{"compound": "low-density a-InGaZnO₄ (ρ = 5.24 g/cm³)", "system": "O atom (bonded to 2 In and 2 Zn at 1.98 to 2.19 Å), defect-free, quenched sample 5", "method": "r2SCAN with semicore states", "remark": "such values missed their lab check; a learned potential made the glass", "C_Q (e²qQ/h) of ¹⁷O [MHz]": 2.36}